A free-standing 2D crystal of WMoS2Se2 was studied in revTPSS, where its ionization energy equals 5.5 eV.
Within PBEsol, tetragonal In2GaPSb2 in I-4m2 (+2% [001] uniaxial strain) is found to have a wavenumber of the lowest-lying optical phonon at the Brillouin zone centre (negative if imaginary) of 43.02 cm^-1.
Within PBEsol, tetragonal Pt2Si in I4/mmm (under 10 GPa pressure) is found to have a calculated band gap of 0.0 eV.
Within HSE06@PBE, cubic Cs2SeBr6 in Fm-3m ((001) plane strained biaxially by -0.5%) is found to have a calculated minimum direct band gap of 2.852 eV.
B20 RuGe in P213 ((111) plane strained biaxially by +2%) was studied in PBEsol, where its average volume per atom equals 15 Å³/atom.
Within PBEsol, tetragonal Ge5SiN8 in I-4 ((001) plane strained biaxially by +1.2%) is found to have an average volume per atom of 11 Å³/atom.
InS in P63/mmc (started as wurtzite) was studied in LDA, where its density of states within about 0.2 eV of the Fermi energy equals 0.476 states/eV per atom and its Fermi-surface average of v_F equals 5.798 10⁵ m/s.
cubic PbSrHfNbO6 in F-43m was studied in LAK (remark: doubtful: it includes the strain energy of another functional's geometry), where its formation energy equals -3.0 eV atom⁻¹.